Calculations on Sr3Nb3Mo4S14F3 (P1) (compare: mixture) with PBEsol against the same mixture relaxed again yield an energy in PBEsol above the mixture of its competing phases of 20 meV per atom.
With PBEsol against the same mixture relaxed again, we obtain for Mg6AgZn3 (P63mc) (compare: mixture) an energy in PBEsol above the mixture of its competing phases of 46 meV per atom.
With PBEsol against the same mixture relaxed again, we obtain for In5Pb2Te2 (P4/nmm) (compare: mixture) an energy in PBEsol above the mixture of its competing phases of 35 meV per atom.
Calculations on LaNiC (P42/mmc) (compare: mixture) with PBEsol against the same mixture relaxed again yield an energy in PBEsol above the mixture of its competing phases of 20 meV per atom.
With PBEsol against the same mixture relaxed again, we obtain for La4InS3 (Pm-3m) (compare: mixture) an energy in PBEsol above the mixture of its competing phases of 126 meV per atom.
With PBEsol against the same mixture, we obtain for Ga3O4 (C2/m) (compare: mixture) an energy in PBEsol above the mixture of its competing phases of 11 meV per atom.
With PBEsol against the same mixture relaxed again, we obtain for Co2GaAs (Pmm2) (compare: mixture) an energy in PBEsol above the mixture of its competing phases of -132 meV per atom.
Calculations on InWO4 (Pnma) (compare: mixture) with PBEsol against the same mixture relaxed again yield an energy in PBEsol above the mixture of its competing phases of 78 meV per atom.
Calculations on RbK4Li2Te2 (Pnma) (compare: mixture) with PBEsol against the same mixture relaxed again yield an energy in PBEsol above the mixture of its competing phases of 31 meV per atom.
With PBEsol against the same mixture relaxed again, we obtain for NiPd4In5 (P4/mmm) (compare: mixture) an energy in PBEsol above the mixture of its competing phases of 14 meV per atom.
Calculations on Li3Y13O10N6 (P4/mmm) (compare: mixture) with PBEsol against the same mixture relaxed again yield an energy in PBEsol above the mixture of its competing phases of 34 meV per atom.
With PBEsol against the same mixture relaxed again, we obtain for Ca3NdO4 (Pm-3m) (compare: mixture) an energy in PBEsol above the mixture of its competing phases of 48 meV per atom.